Formula & Space group & System & Theory & Remark & ΔE_sub [eV] \\
\hline
ordered Cd0.25Zn0.75S0.75Se0.25 & P3m1 & Mg-for-Cd substitution (next to 4 S), 1/8 substitution & HSE06 & doubtful: it includes the strain energy of another functional's geometry & -1.67 \\